Calculations on the oxidation of the Si–Si bond in the silicon cluster model SiH(OH)2-SiH3 by ClO⁻ in aqueous solution (3 more waters included explicitly, 1 mol dm⁻³ etchant, oxidation proceeds stepwise) with r2SCAN-D4/SMD//B3LYP-D4 (remark: this method missed its lab check; only the oxidant's O transfer was searched, and its Cl transfer may be much faster) yield a Gibbs energy barrier at 25 °C (largest rise from the reactants or any minimum reached first) of 30.3 kJ/mol and a log10 of the Eyring rate per bond in s⁻¹ (25 °C, 1 mol/L of etchant) of 7.5.